Computed values

| Formula | System | Functional | Computed smallest direct gap [eV] |
|---|---|---|---|
| Ag1 B1 S2 | thin film exposing the (100) face, thickness ≈ 13 Å, indices referred to the ordered cell, Se substituted for the outermost S | DFT-PBEsol | 1.425 |